Task: estimate the AM05 result for V4Mo intermetallic in R-3m, #166.
Answer: average DOS within approximately ±0.2 eV of the Fermi level 1.363 states/eV per atom